Computed values

We ran LDA on a neutral copper-site vacancy (site 2 of 2) in CaMg6Cu6 [C2/m, No. 12] (26-atom supercell, referenced to the pure elements) (remark: doubtful: it includes the strain energy of another functional's geometry) and found that its ΔE_f is 1.35 eV. We ran LDA on a neutral strontium antisite on the lanthanum site (next to 1 La, 12 Rh and 3 Sr) in SrLa3Rh8 [R3m, No. 160] (36-atom supercell, referenced to the pure elements) (remark: doubtful: it includes the strain energy of another functional's geometry) and found that its ΔE_f is 1.17 eV. We ran LDA on a neutral plutonium-site vacancy in PuAl3 [Pm-3m, No. 221] (supercell size: 32 atoms, chemical potential limit: Pu-rich) and found that its ΔE_f is 2.87 eV. We ran optB86b-vdW on a neutral tin-site vacancy (site 2 of 2) in ordered Sn0.125Si0.375Ge0.5 [Pm, No. 6] (32-atom supercell, referenced to the pure elements) (remark: doubtful: it includes the strain energy of another functional's geometry) and found that its ΔE_f is 1.22 eV. When a neutral sodium-site vacancy in NaCu4S4 [P-3m1, No. 164] (36-atom supercell, referenced to the pure elements) is calculated with MACE-MPA-0 (machine-learned potential), the ΔE_f is 1.79 eV. We ran PET-OMAD-S (machine-learned potential) on neutral hydrogen in an interstitial position in Ti3ZnN [P63/mmc, No. 194] (30-atom supercell, referenced to the pure elements) and found that its ΔE_f is -0.43 eV. We ran HSE on a neutral germanium-site vacancy (site 4 of 7) in SnGe11 [R3, No. 146] (supercell size: 48 atoms, chemical potential limit: Sn-rich) (remark: doubtful: it includes the strain energy of another functional's geometry) and found that its ΔE_f is 2.87 eV. We ran r²SCAN on a neutral phosphorus-site vacancy (4-fold site) in Ca2MgPt7P3 [I-4m2, No. 119] (26-atom supercell, referenced to the pure elements) and found that its ΔE_f is 3.06 eV. We ran GGA-PBEsol on a neutral tantalum-site vacancy in TaCo2B4 [Immm, No. 71] (35-atom supercell, referenced to the pure elements) and found that its ΔE_f is 3.79 eV. We ran MS-PBEl on a neutral zirconium antisite on the palladium site (site 2 of 5) in ZrPd14In [P4/mmm, No. 123] (32-atom supercell, referenced to the pure elements) (remark: doubtful: it includes the strain energy of another functional's geometry) and found that its ΔE_f is -3.38 eV. We ran GGA-PBEsol on a neutral yttrium antisite on the calcium site (next to 3 Ca, 12 Ni and 1 Y) in Ca3YNi8 [Cm, No. 8] (36-atom supercell, referenced to the pure elements) and found that its ΔE_f is -0.79 eV. We ran GGA-PBEsol on a neutral nitrogen interstitial in Ta5C2N3 [P-6m2, No. 187] (40-atom supercell, referenced to the pure elements) and found that its ΔE_f is -0.78 eV. We ran LDA on a neutral antimony interstitial in InSb2Se3 [P-3m1, No. 164] (48-atom supercell, referenced to the pure elements) (remark: doubtful: it includes the strain energy of another functional's geometry) and found that its ΔE_f is 1.60 eV. When a neutral silicon-site vacancy in orthorhombic antiperovskite Ba3SiO (40-atom supercell, referenced to the pure elements) is calculated with HSE (remark: doubtful: it includes the strain energy of another functional's geometry), the ΔE_f is 2.53 eV. We ran r²SCAN on a neutral Sn vacancy in PtCuZn3Sn2 [P63/mmc] (42-atom cell, from the pure elements) and found that its ΔE_f is 1.03 eV. We ran GGA-PBEsol on a neutral tin antisite on the zinc site (site 1 of 2) in ordered ZnSn0.5Si0.5N2 [I-4, No. 82] (40-atom supercell, referenced to the pure elements) and found that its ΔE_f is 3.20 eV. When a neutral N interstitial in Sr5Pd2Ag [Fmmm] (32-atom cell, from the pure elements) is calculated with GGA-PBEsol (remark: doubtful: it relaxed to a cell whose proportions differ from the given one's by over 8%), the ΔE_f is -0.61 eV. When a neutral titanium-site vacancy (site 2 of 2) in ordered TiCoNiGa0.5Al0.5 [P-4m2, No. 115] (32-atom supercell, referenced to the pure elements) is calculated with PET-OMat-S (machine-learned potential), the ΔE_f is 2.82 eV. We ran r²SCAN on a neutral Al-on-Ti antisite in TiPd4Al3 [R-3m] (32-atom cell, from the pure elements) and found that its ΔE_f is -0.41 eV. When a neutral scandium-site vacancy (site 1 of 5) in Y3Sc5N8 [Cm, No. 8] (32-atom supercell, referenced to the pure elements) is calculated with r²SCAN, the ΔE_f is 10.14 eV. We ran GGA-PBEsol on a neutral rhodium antisite on the iron site in FeRhNi6 [P4/mmm, No. 123] (32-atom supercell, referenced to the pure elements) and found that its ΔE_f is 0.41 eV. When a neutral sulfur-site vacancy in NaBaAgSnS4 [I-4, No. 82] (32-atom supercell, referenced to the pure elements) is calculated with r²SCAN, the ΔE_f is 1.81 eV. We ran optB88-vdW on a neutral sulfur interstitial in Y2CS [R-3m, No. 166] (28-atom supercell, referenced to the pure elements) (remark: doubtful: it includes the strain energy of another functional's geometry) and found that its ΔE_f is 1.27 eV. We ran TPSS on a neutral Sb vacancy (site 4 of 4) in In3AlSb4 [P3m1] (32-atom cell, from the pure elements) (remark: doubtful: it includes the strain energy of another functional's geometry) and found that its ΔE_f is 2.14 eV. We ran r²SCAN on a neutral silver-site vacancy (site 4 of 7) in ordered Ag7Sn0.5Ge0.5 [Amm2, No. 38] (32-atom supercell, referenced to the pure elements) and found that its ΔE_f is 0.73 eV. When neutral lithium in an interstitial position in ordered Si0.5Ge0.5 [Pmmn, No. 59] (supercell size: 32 atoms, chemical potential limit: Ge-rich) is calculated with HSE (remark: doubtful: it includes the strain energy of another functional's geometry), the ΔE_f is 0.44 eV. We ran GGA-PBEsol on a neutral niobium antisite on the tantalum site in TaNbIn [I4mm, No. 107] (27-atom supercell, referenced to the pure elements) and found that its ΔE_f is -0.15 eV. We ran OFR2 on a neutral Se vacancy (site 1 of 6) in PdZrMoSe6 [Cm] (27-atom cell, from the pure elements) (remark: doubtful: it includes the strain energy of another functional's geometry) and found that its ΔE_f is 1.31 eV. When a neutral silver-site vacancy (14-fold site) in LaAg6Al2 [P4/mmm, No. 123] (36-atom supercell, referenced to the pure elements) is calculated with GGA-PBEsol, the ΔE_f is 1.03 eV. When a neutral tantalum-site vacancy (next to 5 Se and 1 Te) in ordered TaMoSe2.5Te1.5 [P1, No. 1] (24-atom supercell, referenced to the pure elements) is calculated with LDA (remark: doubtful: it includes the strain energy of another functional's geometry), the ΔE_f is 3.46 eV. We ran r²SCAN on a neutral S vacancy in USiS [P4/nmm] (24-atom cell, from the pure elements) (remark: doubtful: it includes the strain energy of another functional's geometry) and found that its ΔE_f is 4.09 eV. We ran r2SCAN+SOC on a neutral copper antisite on the platinum site in Pt2Cu5Ge [Pbam, No. 55] (32-atom supercell, referenced to the pure elements) (remark: doubtful: it includes the strain energy of another functional's geometry) and found that its ΔE_f is 0.89 eV.